Crystal; System; Theory; Remark; G(products) − G(reactants) at 700 K and 1 bar [kJ/mol]
gas-phase reaction MnCp(CO)2(NCMe) → MnCp(CO)(NCMe) + CO; NCMe: acetonitrile; ωB97M-V//PBE0-D3(BJ); "this method missed its lab check; unsure, as CCSD(T) disagrees"; 13
gas-phase reaction AlMeCl2(NMe3) → AlMeCl2 + NMe3; -; ωB97M-V//PBE0-D3(BJ); this method missed its lab check; 30